DFT results

- bare α-Al2O3(0001) slab, ordered monolayer of the thiol C6HF5S (R-SH → RS* + H*, R = pentafluorophenyl, H* on a surface anion): r2SCAN+rVV10 on rev-vdW-DF2 geometries (remark: not checked against measurements; a small difference, which magnifies errors; at one density or more, a surface atom has sunk, which raises the work function, and another form may be as low) differential reaction energy per molecule from 2.04 to 2.56 molecules/nm² (negative = favorable) -1.6 eV
- bare Cu(111), inhibitor layer of bis(dimethylamino)dimethylsilane (bound by SiMe2(NMe2)2 → SiC6H17N2* + ½ H2), 1.48 nm² cell: optB88-vdW//r2SCAN+rVV10 (remark: r2SCAN+rVV10 missed its lab check on layers' densities and losses; the full layer is unfavourable at 200 °C and 100 Pa; this layer may not form) ΔE_rxn per added molecule, 1.3 → 2 nm⁻² 0.14 eV, ΔE_rxn per added molecule, 2 → 2.7 nm⁻² -0.50 eV